| Crystal | Case | Method | Remark | Energy relative to AbC AccA stacking [meV per unit cell] | Interlayer separation measured between the facing planes of atoms [angstrom] |
|---|---|---|---|---|---|
| bilayer of GaSe-type GaInS2 (S-In-Ga-S from the bottom) on SnSe2 in AbC CbbC stacking | sites lettered from the bottom, anions in capitals, strained to a common lattice | rev-vdW-DF2 | not checked against measurements; sensitive to the choice of valence shells | 72.63 | 3.678 |